{"formula": "Ca6PdAu5", "sg": "Cmmm", "case": "(010) surface, 7.5 Å film", "xc": "TM", "remark": "doubtful", "density of states within about 0.2 eV of the Fermi energy [states/eV per atom]": 0.544}
{"formula": "Ge2Si7C", "sg": "R3m", "case": "(11-20) face, 5.6 Å film", "xc": "vdW-DF", "density of states within about 0.2 eV of the Fermi energy [states/eV per atom]": 0.342}
{"formula": "Hf4RuRh3", "sg": "I4/mmm", "xc": "HSE06 hybrid DFT", "density of states within about 0.2 eV of the Fermi energy [states/eV per atom]": 0.552}
{"formula": "La4ZnAl2", "sg": "R-3m", "case": "(10-11) surface, 4.5 Å film", "xc": "mBEEF", "density of states within about 0.2 eV of the Fermi energy [states/eV per atom]": 1.382}
{"formula": "HfNbWC3", "sg": "P3m1", "case": "(11-20) face, 9.5 Å film", "xc": "HSE06 hybrid DFT", "density of states within about 0.2 eV of the Fermi energy [states/eV per atom]": 0.254}
{"formula": "Mn3Ge", "sg": "P63/mmc", "case": "(10-11) face, 6.0 Å film", "xc": "HSE06 hybrid DFT", "density of states within about 0.2 eV of the Fermi energy [states/eV per atom]": 0.385, "spin polarization P close to the Fermi level [%]": -22.04, "largest on-site spin moment [μB]": 3.930}
{"formula": "PtNi3Cu2Al4", "sg": "P3m1", "xc": "DFT (PBEsol)", "density of states within about 0.2 eV of the Fermi energy [states/eV per atom]": 0.516, "Voigt–Reuss–Hill shear modulus [GPa]": 47.71, "VRH-averaged elastic modulus E [GPa]": 129.4, "elastic stiffness constant C11 [GPa]": 219.4, "elastic stiffness constant C12 [GPa]": 128.6, "elastic stiffness constant C13 [GPa]": 89.88}
{"formula": "CoPt5", "sg": "P-62m", "case": "(10-10) face, 8.2 Å film", "xc": "r2SCAN meta-GGA", "remark": "doubtful", "density of states within about 0.2 eV of the Fermi energy [states/eV per atom]": 0.873, "spin polarization P close to the Fermi level [%]": -44.60}